At the scalar-relativistic LDA level, the helium–gallium neutral-atom pair in isolation (lowest-energy state found, with respect to the isolated atoms) (remark: not checked against measurements) shows a pair interaction energy at an interatomic distance of 0.07 Å of 7600.4 eV, a pair interaction energy at an interatomic distance of 0.1 Å of 4460.5 eV, a pair interaction energy at an interatomic distance of 0.125 Å of 3119.2 eV, a pair interaction energy at an interatomic distance of 0.15 Å of 2280.4 eV, a pair interaction energy at an interatomic distance of 0.2 Å of 1312.8 eV and a pair interaction energy at an interatomic distance of 0.25 Å of 806.7 eV.
At the scalar-relativistic CCSD(T) level, the aluminum–copper neutral-atom pair in isolation (lowest-energy state found, with respect to the isolated atoms) (remark: not checked against measurements) shows a pair interaction energy at an interatomic distance of 0.2 Å of 7200.4 eV, a pair interaction energy at an interatomic distance of 0.25 Å of 4577.5 eV, a pair interaction energy at an interatomic distance of 0.3 Å of 2987.5 eV, a pair interaction energy at an interatomic distance of 0.35 Å of 2021.7 eV, a pair interaction energy at an interatomic distance of 0.4 Å of 1411.7 eV and a pair interaction energy at an interatomic distance of 0.45 Å of 1011.4 eV.
According to scalar-relativistic MP2, the carbon–zinc neutral-atom pair in isolation (lowest-energy state found, with respect to the isolated atoms) (remark: not checked against measurements) has a pair interaction energy at an interatomic distance of 1.5 Å of 1.494 eV, a pair interaction energy at an interatomic distance of 1.6 Å of 0.376 eV and a pair interaction energy at an interatomic distance of 1.8 Å of -0.592 eV.
At the scalar-relativistic r²SCAN level, an isolated pair of neutral Cs and La atoms (lowest electronic state found, relative to the separate atoms) (remark: not checked against measurements; r2SCAN's free La atom has a configuration that isn't the lowest in CCSD(T)) shows a pair interaction energy at an interatomic distance of 3.25 Å of -0.495 eV.
At the scalar-relativistic PBE0 level, the iron–osmium neutral-atom pair in isolation (lowest-energy state found, with respect to the isolated atoms) (remark: not checked against measurements; lacks spin-orbit coupling, which matters here) shows a pair interaction energy at an interatomic distance of 1 Å of 132.1 eV, a pair interaction energy at an interatomic distance of 1.1 Å of 77.40 eV, a pair interaction energy at an interatomic distance of 1.2 Å of 44.52 eV, a pair interaction energy at an interatomic distance of 1.3 Å of 25.09 eV, a pair interaction energy at an interatomic distance of 1.4 Å of 13.81 eV and a pair interaction energy at an interatomic distance of 1.5 Å of 7.393 eV.
At the scalar-relativistic ωB97M-V level, the palladium–barium neutral-atom pair in isolation (lowest-energy state found, with respect to the isolated atoms) (remark: not checked against measurements) shows a pair interaction energy at an interatomic distance of 0.35 Å of 9334.4 eV, a pair interaction energy at an interatomic distance of 0.4 Å of 6489.8 eV, a pair interaction energy at an interatomic distance of 0.45 Å of 4691.4 eV, a pair interaction energy at an interatomic distance of 0.5 Å of 3468.3 eV, a pair interaction energy at an interatomic distance of 0.6 Å of 1948.1 eV and a pair interaction energy at an interatomic distance of 0.7 Å of 1131.1 eV.
At the scalar-relativistic ωB97M-V level, the rhodium–cadmium neutral-atom pair in isolation (lowest-energy state found, with respect to the isolated atoms) (remark: not checked against measurements) shows a pair interaction energy at an interatomic distance of 1.4 Å of 42.35 eV, a pair interaction energy at an interatomic distance of 1.5 Å of 27.53 eV, a pair interaction energy at an interatomic distance of 1.6 Å of 17.62 eV, a pair interaction energy at an interatomic distance of 1.8 Å of 6.725 eV, a pair interaction energy at an interatomic distance of 2 Å of 1.852 eV and a pair interaction energy at an interatomic distance of 2.2 Å of -0.192 eV.
According to scalar-relativistic Hartree-Fock, the lithium–strontium neutral-atom pair in isolation (lowest-energy state found, with respect to the isolated atoms) (remark: not checked against measurements) has a pair interaction energy at an interatomic distance of 0.35 Å of 738.4 eV, a pair interaction energy at an interatomic distance of 0.4 Å of 541.9 eV, a pair interaction energy at an interatomic distance of 0.45 Å of 401.4 eV, a pair interaction energy at an interatomic distance of 0.5 Å of 301.5 eV, a pair interaction energy at an interatomic distance of 0.6 Å of 179.5 eV and a pair interaction energy at an interatomic distance of 0.7 Å of 114.9 eV.
At the scalar-relativistic PBE0 level, an isolated system of two neutral mercury atoms (lowest-energy state found, with respect to the isolated atoms) (remark: not checked against measurements) shows a pair interaction energy at an interatomic distance of 1 Å of 396.2 eV, a pair interaction energy at an interatomic distance of 1.1 Å of 257.3 eV, a pair interaction energy at an interatomic distance of 1.2 Å of 168.6 eV, a pair interaction energy at an interatomic distance of 1.3 Å of 112.1 eV, a pair interaction energy at an interatomic distance of 1.4 Å of 75.44 eV and a pair interaction energy at an interatomic distance of 1.5 Å of 50.37 eV.
According to scalar-relativistic CCSD(T), the sulfur–germanium neutral-atom pair in isolation (lowest-energy state found, with respect to the isolated atoms) (remark: not checked against measurements) has a pair interaction energy at an interatomic distance of 1.1 Å of 50.26 eV, a pair interaction energy at an interatomic distance of 1.2 Å of 31.11 eV, a pair interaction energy at an interatomic distance of 1.3 Å of 17.85 eV, a pair interaction energy at an interatomic distance of 1.4 Å of 8.835 eV, a pair interaction energy at an interatomic distance of 1.5 Å of 2.860 eV and a pair interaction energy at an interatomic distance of 1.6 Å of -0.972 eV.
At the scalar-relativistic ωB97M-V level, the tantalum–bismuth neutral-atom pair in isolation (lowest-energy state found, with respect to the isolated atoms) (remark: not checked against measurements) shows a pair interaction energy at an interatomic distance of 1 Å of 353.5 eV and a pair interaction energy at an interatomic distance of 1.1 Å of 228.6 eV.
According to scalar-relativistic MP2, the cobalt–arsenic neutral-atom pair in isolation (lowest-energy state found, with respect to the isolated atoms) (remark: not checked against measurements) has a pair interaction energy at an interatomic distance of 0.25 Å of 9249.7 eV, a pair interaction energy at an interatomic distance of 0.8 Å of 273.2 eV, a pair interaction energy at an interatomic distance of 0.9 Å of 164.0 eV, a pair interaction energy at an interatomic distance of 1.1 Å of 56.25 eV, a pair interaction energy at an interatomic distance of 1.2 Å of 32.59 eV and a pair interaction energy at an interatomic distance of 2 Å of -1.479 eV.
According to scalar-relativistic PBE0, an isolated pair of neutral Na and Ti atoms (lowest electronic state found, relative to the separate atoms) (remark: not checked against measurements) has a pair interaction energy at an interatomic distance of 2.6 Å of -0.382 eV.
According to scalar-relativistic Hartree-Fock, the argon–nickel neutral-atom pair in isolation (lowest-energy state found, with respect to the isolated atoms) (remark: not checked against measurements) has a pair interaction energy at an interatomic distance of 0.2 Å of 9523.6 eV, a pair interaction energy at an interatomic distance of 0.25 Å of 5934.9 eV, a pair interaction energy at an interatomic distance of 0.3 Å of 3836.6 eV, a pair interaction energy at an interatomic distance of 0.35 Å of 2568.3 eV, a pair interaction energy at an interatomic distance of 0.4 Å of 1791.2 eV and a pair interaction energy at an interatomic distance of 0.45 Å of 1299.6 eV.
At the scalar-relativistic r²SCAN level, the hydrogen–titanium neutral-atom pair in isolation (lowest-energy state found, with respect to the isolated atoms) (remark: not checked against measurements; r2SCAN's free Ti atom has a configuration that isn't the lowest in CCSD(T)) shows a pair interaction energy at an interatomic distance of 1.4 Å of -1.713 eV.
At the scalar-relativistic r²SCAN level, an isolated pair of neutral Zr and Ta atoms (lowest electronic state found, relative to the separate atoms) (remark: not checked against measurements; r2SCAN's free Zr atom has a configuration that isn't the lowest in CCSD(T); lacks spin-orbit coupling, which matters here) shows a pair interaction energy at an interatomic distance of 1.1 Å of 132.8 eV, a pair interaction energy at an interatomic distance of 1.2 Å of 81.98 eV, a pair interaction energy at an interatomic distance of 1.3 Å of 49.81 eV, a pair interaction energy at an interatomic distance of 1.4 Å of 29.28 eV, a pair interaction energy at an interatomic distance of 1.5 Å of 16.29 eV and a pair interaction energy at an interatomic distance of 1.6 Å of 8.236 eV.
At the scalar-relativistic Hartree-Fock level, the phosphorus–nickel neutral-atom pair in isolation (lowest-energy state found, with respect to the isolated atoms) (remark: not checked against measurements) shows a pair interaction energy at an interatomic distance of 0.5 Å of 815.9 eV, a pair interaction energy at an interatomic distance of 0.6 Å of 473.4 eV, a pair interaction energy at an interatomic distance of 0.7 Å of 275.3 eV, a pair interaction energy at an interatomic distance of 0.8 Å of 156.7 eV, a pair interaction energy at an interatomic distance of 0.9 Å of 92.26 eV and a pair interaction energy at an interatomic distance of 1 Å of 56.75 eV.
At the scalar-relativistic PBE0 level, the boron–argon neutral-atom pair in isolation (lowest-energy state found, with respect to the isolated atoms) (remark: not checked against measurements) shows a pair interaction energy at an interatomic distance of 1.3 Å of 7.714 eV, a pair interaction energy at an interatomic distance of 1.4 Å of 5.240 eV, a pair interaction energy at an interatomic distance of 1.5 Å of 3.673 eV, a pair interaction energy at an interatomic distance of 1.6 Å of 2.646 eV, a pair interaction energy at an interatomic distance of 1.8 Å of 1.443 eV and a pair interaction energy at an interatomic distance of 2 Å of 0.797 eV.
According to scalar-relativistic LDA, an isolated pair of neutral Ne and Pb atoms (lowest electronic state found, relative to the separate atoms) (remark: not checked against measurements) has a pair interaction energy at an interatomic distance of 0.6 Å of 705.4 eV, a pair interaction energy at an interatomic distance of 0.7 Å of 415.7 eV and a pair interaction energy at an interatomic distance of 0.8 Å of 257.2 eV.
According to scalar-relativistic Hartree-Fock, the vanadium–silver neutral-atom pair in isolation (lowest-energy state found, with respect to the isolated atoms) (remark: not checked against measurements) has a pair interaction energy at an interatomic distance of 1.2 Å of 56.22 eV, a pair interaction energy at an interatomic distance of 1.3 Å of 38.42 eV, a pair interaction energy at an interatomic distance of 1.4 Å of 26.29 eV, a pair interaction energy at an interatomic distance of 1.5 Å of 17.98 eV, a pair interaction energy at an interatomic distance of 1.6 Å of 12.44 eV and a pair interaction energy at an interatomic distance of 1.8 Å of 5.931 eV.
According to scalar-relativistic LDA, an isolated pair of neutral H and I atoms (lowest electronic state found, relative to the separate atoms) (remark: not checked against measurements) has a pair interaction energy at an interatomic distance of 0.25 Å of 698.5 eV, a pair interaction energy at an interatomic distance of 0.3 Å of 469.4 eV, a pair interaction energy at an interatomic distance of 0.35 Å of 324.4 eV, a pair interaction energy at an interatomic distance of 0.4 Å of 230.6 eV, a pair interaction energy at an interatomic distance of 0.45 Å of 168.6 eV and a pair interaction energy at an interatomic distance of 0.5 Å of 126.2 eV.
At the scalar-relativistic PBE0 level, the nickel–niobium neutral-atom pair in isolation (lowest-energy state found, with respect to the isolated atoms) (remark: not checked against measurements) shows a pair interaction energy at an interatomic distance of 1.2 Å of 37.04 eV, a pair interaction energy at an interatomic distance of 1.3 Å of 21.43 eV, a pair interaction energy at an interatomic distance of 1.4 Å of 11.99 eV, a pair interaction energy at an interatomic distance of 1.5 Å of 6.314 eV, a pair interaction energy at an interatomic distance of 1.6 Å of 2.926 eV and a pair interaction energy at an interatomic distance of 1.8 Å of -0.351 eV.
At the scalar-relativistic LDA level, the arsenic–tellurium neutral-atom pair in isolation (lowest-energy state found, with respect to the isolated atoms) (remark: not checked against measurements) shows a pair interaction energy at an interatomic distance of 1.4 Å of 33.53 eV, a pair interaction energy at an interatomic distance of 1.5 Å of 20.73 eV, a pair interaction energy at an interatomic distance of 1.6 Å of 11.92 eV, a pair interaction energy at an interatomic distance of 1.8 Å of 1.859 eV, a pair interaction energy at an interatomic distance of 2 Å of -2.482 eV and a pair interaction energy at an interatomic distance of 2.2 Å of -4.003 eV.
At the scalar-relativistic LDA level, an isolated pair of neutral Ca and Sb atoms (lowest electronic state found, relative to the separate atoms) (remark: not checked against measurements) shows a pair interaction energy at an interatomic distance of 2 Å of 2.095 eV, a pair interaction energy at an interatomic distance of 2.2 Å of -0.092 eV, a pair interaction energy at an interatomic distance of 2.4 Å of -1.249 eV and a pair interaction energy at an interatomic distance of 2.6 Å of -1.815 eV.